{"formula": "monoclinic BaNbV2O8", "sg": "C2/m, monoclinic", "xc": "r²SCAN+U", "average volume per atom [Å³ per atom]": 16.1}
{"formula": "hexagonal TlCu(CO3)(OH)", "sg": "P6_3/m, hexagonal", "xc": "r²SCAN+rVV10", "average volume per atom [Å³ per atom]": 12.7}